transition-state theory on r2SCAN+rVV10 (no better than guessing on published processes) predicts that the initial uptake of tetrakis(tert-butoxo)hafnium with no inhibitor on Ru(0001), with a quarter layer of O in hcp hollows (2×2) versus amorphous HfO2 with 6.7 OH per nm² (precursor at 10 Pa) (remark: this method missed its lab check on sticking probabilities; first steps on ideal surfaces, not a film's selectivity; one patch of a glass that a learned potential made; this approach missed its lab check on selectivity; uptake on O-covered Ru may be too high) has a log10 of the uptake rate on O-covered Ru over that on HfO2 (150 °C) of 0.0, a log10 of the uptake rate on O-covered Ru over that on HfO2 (250 °C) of 0.0 and a log10 of the uptake rate on O-covered Ru over that on HfO2 (350 °C) of 0.0.